DFT results

YZrC2 in P4/mmm by DFT-PBEsol -> ⟨ρλ⟩ (orientational average) 9.847 10⁻¹⁶ Ω m², bulk resistivity × MFP, basal plane 9.782 10⁻¹⁶ Ω m², ρλ figure of merit for c-axis transport 9.979 10⁻¹⁶ Ω m², νH 0.235, speed of sound (longitudinal, polycrystalline) 7.439 km s⁻¹, transverse sound velocity vt of the polycrystalline aggregate 4.379 km s⁻¹